Computed values

Calculations on Zr2WSi2 (P4/mbm) (+2.4% biaxial strain in the (001) plane) with PBEsol yield a mean density of states in a window of roughly ±0.2 eV centred on EF of 0.337 states/eV per atom, a ΔE vs. the undeformed cell of 19.89 meV/atom and a mean in-plane stress (negative in compression) of 7.892 GPa.
With PBEsol, we obtain for monoclinic AlNiPt2Co2 (C2/m) (FM configuration) a magnetic moment per atom of 0.6 Bohr magnetons per atom.
Calculations on orthorhombic ScB3N4 (Amm2) (Imm2-ordered) with r2SCAN (remark: doubtful: a label or description may not fit the structure that was computed) yield a k at 193 nm of 1.007.
Calculations on rhombohedral CsLaSeTe (R3m) with TPSS yield an electron effective mass m* of 0.59 m_0.
Calculations on monoclinic Ga4NAs3 (Cm) (+0.75% shear deformation between [010] and [100]) with MS0 yield a mean density of states in a window of roughly ±0.2 eV centred on EF of 0.034 states/eV per atom.
Calculations on orthorhombic ordered Ga0.8Al0.2P0.6As0.4 (Imm2) with HSE06 yield a computed smallest valence-to-conduction band gap at the same k-point of 2.001 eV.
With PBEsol, we obtain for monoclinic ordered LiGaS1.5Te0.5 (C2) an average distance from the Li site to its 4 nearest neighbors of 2.507 Å.
Calculations on tetragonal Mg3BN3 (magnesium boronitride) (P4/mmm) (+1.5% [001] uniaxial strain, lateral dimensions fixed) with HSE06 yield a mean nearest-neighbour (NN) spacing of 1.761 Å, a shortest center-to-vertex distance in the N coordination polyhedron of 1.341 Å and a longest N bond length in the first coordination shell of 2.175 Å.
Calculations on RbMgInTe2 (Cmme) (on the lattice of RbMgAuTe2) with LDA yield a mean density of states in a window of roughly ±0.2 eV centred on EF of 0.457 states/eV per atom.
Calculations on monoclinic Ag5Pd4 (C2/m) with r2SCAN yield a 589 nm reflectivity of 58.10 %, a refractive index at 589 nm of 2.397, a k at 589 nm of 3.368 and a k at 193 nm of 1.324.
Calculations on tetragonal Sc2ZnGeO6 (P4/mmm) (at the lattice parameters of ZnIn2GeO6) with LAK yield a mean density of states in a window of roughly ±0.2 eV centred on EF of 0.149 states/eV per atom.
Calculations on orthorhombic AuVTi2 (Ama2) with PBEsol yield a cell volume per atom of 15 A^3/atom.
With HISS, we obtain for MnCo2Ga3 (P4/mmm) (remark: doubtful) a cell volume per atom of 14 A^3/atom.
Calculations on tetragonal Pt2MoCrTi4 (P4/mmm) with PET-OMat-S (machine-learned potential) yield an elastic stiffness coefficient c44 of 56.63 GPa, a Poisson's ratio (Voigt–Reuss–Hill average) of 0.350, a polycrystalline longitudinal sound velocity of 5.025 km/s, a speed of sound (shear waves, polycrystal) of 2.415 km/s and a Debye temperature (elastic) of 325.6 K.
With HSE12s, we obtain for monoclinic VHf2 (C2/m) a computed band gap Eg of 0.0 eV.
Calculations on monoclinic Nb2La2SiO9 (C2/m) with evGW@r²SCAN yield a computed band gap Eg of 2.2 eV.